Calculated properties

compound, space group, system, theory, result
(010)-oriented Sc3InAlN5 surface, "Imm2, no. 44", 4.5 Å thin film, PBE, mean distance to the nearest neighbour 2.137 Å; distance between the film's outermost nuclei 2.658 Å; shortest distance between two atoms 2.026 Å
Li2MnSiO4, "Fmm2, no. 42", "neutral antisite silicon on the manganese sublattice (Si_Mn), pure-element reservoirs, 32-atom supercell", PBEsol, defect formation energy 1.9 eV